DFT results

hexagonal WC, +6.75% [0001]/[11-20] shear strain by DFT (PBEsol) -> DOS near EF (about ±0.2 eV) 0.160 states/eV per atom, Fermi-surface average of vF 5.281 10⁵ m/s, energy relative to the unstrained structure 46.70 meV atom⁻¹, shear stress τ 21.26 GPa
orthorhombic NbWMo₂ [No. 44] by r²SCAN+SOC -> DOS near EF (about ±0.2 eV) 0.440 states/eV per atom, Fermi-surface average of vF 7.427 10⁵ m/s